Compound, Symmetry, Case, Functional, Result
Au1 Be1 (0 0 1) surface, P213, 9.3 Å thin film, DFT (PBEsol), WF 4.83 eV
Al1 Na1 Si1, P4/nmm, "neutral Na monovacancy, 24 atoms per supercell", DFT (PBEsol), average DOS within approximately ±0.4 eV of the Fermi level 0.200 states/eV per atom